Calculated properties

Q: What does r2SCAN molecular dynamics give for the recoil ejection of Br from the surface of initially bare amorphous HfO2, then modified (added HBr: 0.8 per nm²) (kick along the outward normal to the Br atom, which has 1 Br-Hf bond to the surface and is outermost, 1.19 nm² cell at 0 K) (remark: not checked against measurements; a learned potential made the glass)?
A: The outward kinetic energy left to the Br once it has escaped (estimated after a recoil of 5.838 eV) is 0.34 eV and the outward kinetic energy left to the Br once it has escaped (estimated after a recoil of 7.29 eV) is 1.84 eV.

Q: What does r2SCAN molecular dynamics give for the recoil ejection of Br from the surface of (110) surface of copper, initially bare, with 8.4 bromine atoms added per square nanometer (kick along the outward normal to the Br atom, which has 5 Br-Cu bonds to the surface and lies 0.16 Å below the highest atom, 0.72 nm² cell at 0 K) (remark: not checked against measurements; may be off, as the trajectory didn't conserve energy well)?
A: The outward kinetic energy left to the Br once it has escaped (estimated after a recoil of 3.157 eV) is 0.02 eV.